First-principles data

According to r2SCAN meta-GGA, In4PAsSb2 (Pmm2, No. 25) (+1% biaxial strain in the (001) plane) has an energy relative to the unstrained cell of 1.344 meV/atom and a mean in-plane stress, positive in tension of 0.693 GPa.
At the rev-vdW-DF2 level, Tl4O4Cl2IBr (Fmm2, No. 42) (remark: doubtful: it includes the strain energy of another functional's geometry) shows a formation energy of -0.77 eV per atom.
According to HLE17, BaSrBiTaO6 (Cm, No. 8) has a hole mass (harmonic mean over directions) of 0.553 m_e.
According to DFT (PBEsol), Cu2CrGaO4 (C2/m, No. 12) has a bulk modulus of 169 GPa.